{"formula": "Hf3Rh4Zn", "sg": "R-3m", "xc": "DFT-r2SCAN", "calculated band gap [eV]": 0.00}
{"formula": "LaPO4", "sg": "I4_1/a", "xc": "DFT-r2SCAN", "distance to the next valence band [eV]": 0.09}
{"formula": "Ni2Mg2La", "sg": "C2/m", "xc": "DFT-r2SCAN", "states at the Fermi level [per eV per atom]": 0.59}
{"formula": "InScCs2Br6", "sg": "R-3", "xc": "r2SCAN with spin–orbit coupling", "valence spin splitting [meV]": 0.00, "valence spin splitting coefficient α [eV Å]": 0.00, "conduction spin splitting [meV]": 0.00, "conduction spin splitting coefficient α [eV Å]": 0.00}
{"formula": "L12 PdNi3", "xc": "DFT-r2SCAN", "elastic constant (C11) [GPa]": 287, "elastic constant (C12) [GPa]": 165, "elastic constant (C44) [GPa]": 113}
{"formula": "MnKRbBr4", "sg": "P2_1/m", "xc": "r2SCAN+U+rVV10", "mean Bader basin volume (Rb) [Å³]": 29.2, "mean Bader basin volume (K) [Å³]": 22.1, "mean Bader basin volume (Mn) [Å³]": 14.6, "mean Bader basin volume (Br) [Å³]": 43.4}
{"formula": "Rb2BaInAs2", "sg": "Pmc21", "xc": "r2SCAN+rVV10", "mean Bader charge (Rb) [e]": 0.70, "mean Bader charge (Ba) [e]": 1.29, "mean Bader charge (In) [e]": 0.18, "mean Bader charge (As) [e]": -1.43}
{"formula": "Ga2Pd4FeMn", "sg": "P4/mmm", "xc": "DFT-r2SCAN", "magnetisation [T]": 0.80, "spin polarisation at Fermi level [%]": -13}
{"formula": "Ba3ScMo2O9", "sg": "Cm", "xc": "r2SCAN+U", "shear modulus [GPa]": 95.2, "Young's modulus [GPa]": 238, "Poisson ratio": 0.25, "density [g/cm³]": 6.39, "hydrostatic bulk modulus [GPa]": 157, "universal anisotropy index": 0.02}
{"formula": "MnNi9Si2", "sg": "P4/mmm", "xc": "DFT-r2SCAN", "net moment [μB per atom]": 0.56}
{"formula": "La2CoNiC", "sg": "P4/mmm", "xc": "DFT-r2SCAN", "mean Bader basin volume (La) [Å³]": 22.3, "mean Bader basin volume (Co) [Å³]": 17.2, "mean Bader basin volume (Ni) [Å³]": 25.2, "mean Bader basin volume (C) [Å³]": 12.9}
{"formula": "Ca3InO", "sg": "P63/mmc", "xc": "DFT-r2SCAN", "energy of formation [eV per atom]": -1.55}
{"formula": "RuNiCoTa", "sg": "Pmmm", "xc": "DFT-r2SCAN", "log moment slope with log volume": 1.66, "hydrostatic bulk modulus [GPa]": 234}
{"formula": "PaCs2I5Br", "sg": "I4mm", "xc": "r2SCAN+rVV10 shifted to the HSE06 gap", "onset of direct absorption at 1 per μm [eV]": 4.24, "calculated onset above band gap [eV]": 1.00, "onset of direct absorption at 10 per μm [eV]": 5.25, "direct absorption at 589 nm [per μm]": 0.00, "efficiency of an ideal solar cell 0.5 μm thick by direct absorption [%]": 0.1}
{"formula": "ZnFeO2F5", "sg": "Imma", "xc": "r2SCAN+U", "hole mass (along c) [m_e]": 24, "hole mass (along a) [m_e]": 44}
{"formula": "Rb5Te2I2", "sg": "Cmce", "xc": "r2SCAN+rVV10", "net moment [μB per atom]": 0.11}
{"formula": "AlAuYb", "sg": "Pnma", "xc": "DFT-r2SCAN", "calculated band gap with spin-orbit coupling [eV]": 0.00}
{"formula": "WV6Ti", "sg": "Amm2", "xc": "DFT-r2SCAN", "states at the Fermi level per eV per atom of its element (Ti 3d)": 0.94, "states at the Fermi level per eV per atom of its element (V 3d)": 1.16, "states at the Fermi level per eV per atom of its element (W 5d)": 0.49}
{"formula": "Zn3CuRu", "sg": "Cmcm", "xc": "DFT-r2SCAN", "colour CIELAB (L*)": 76, "colour CIELAB (a*)": 3, "colour CIELAB (b*)": 2, "colour CIELAB (C*)": 4}
{"formula": "Ni2Ca5Sb", "sg": "I4/mcm", "xc": "DFT-r2SCAN", "remark": "metallic, and in good metals electrons carry most of the heat", "bulk over shear modulus": 1.92, "longitudinal sound speed [km/s]": 4.37, "transverse sound speed [km/s]": 2.42, "mean sound speed [km/s]": 2.70, "Debye temperature [K]": 267, "minimum lattice thermal conductivity [W/(m K)]": 0.57}
{"formula": "KHfS2F", "sg": "P21/m", "xc": "r2SCAN with spin–orbit coupling", "valence spin splitting [meV]": 0.00, "valence spin splitting coefficient α [eV Å]": 0.00, "conduction spin splitting [meV]": 0.00, "conduction spin splitting coefficient α [eV Å]": 0.00}
{"formula": "VCuRb2S4", "sg": "Fddd", "xc": "r2SCAN+rVV10", "elastic constant (C44) [GPa]": 5.8, "elastic constant (C55) [GPa]": 5.1, "elastic constant (C66) [GPa]": 21.1}
{"formula": "Zn5Mg2", "sg": "Ibam", "xc": "DFT-r2SCAN", "permittivity at 633 nm (ε1)": -29, "permittivity at 633 nm (ε2)": 36}
{"formula": "SrNp2N4", "sg": "Cmcm", "xc": "DFT-r2SCAN", "mean Bader charge (Sr) [e]": 1.51, "mean Bader charge (Np) [e]": 2.22, "mean Bader charge (N) [e]": -1.49}